First-principles data

formula	system	theory	remark	result
Nb in place of one Ti atom in the top plane of the Si/Ti-terminated C54-TiSi2(131) surface	axes a < b < c	RPBE on rescaled rev-vdW-DF2 geometries	the same calculation in rev-vdW-DF2 missed its lab check on pure metals	E_f(Nb_Ti) with respect to solid Nb and Ti 0.37 eV; E_seg (vs. equivalent site 4.6 Å deep, negative when this site is preferred) 0.43 eV
Pt(111) (clean surface)	C atom (in CH3; bonded to 3 H, and to Pt of the surface; one of 3 alike) of the adsorbed product of the step AlMe2* → AlMe* + Me* (earlier: AlMe3 monomer dissociates at its bond to Me), surface coverage 0.94 nm⁻²	RPBE ΔSCF on r2SCAN+rVV10 geometries	its lab check passed, but had no case like this; one Me had left the Al atom beforehand, which the equation doesn't show; the program warned about the relaxation's electronic state; the product may have lower forms	EB(C 1s) (EF = 0, calibrated to one experimental line) 282.96 eV